Computed values

Si (001) (2×1 phase, H-capped elsewhere), band of the symmetric Ge-H stretch of GeH2 bonded to Ge and Si (one mode per cell) at the reacting site after the step Ge2H6(g) → Ge2H5* + H* (at the two atoms of one dimer (bare Si and bare Si)), cell area 2.4 nm² by rev-vdW-DF2 (remark: the product may have lower forms) → average length of the stretching bonds 1.550 angstrom